DFT results

EAM (force field) run on Fe₁₂PdPt₃ (I4/mmm) finished: frequency of the lowest Γ-point optical mode (negative values denote imaginary frequencies) = 71.10 cm-1